First-principles data

compound & space group & case & theory & result \\
\hline
tetragonal AgBiF4(112) & I4_1/amd & slab: large & the study of adsorption in HSE06+D4 (starting from r²SCAN's structures) & ΔE_ads(CO) at the HSE06-D4 level -0.52 eV \\
monoclinic Bi2HgO4 & C2/m & - & HSE06 & theoretical minimum direct band gap 3.39 eV \\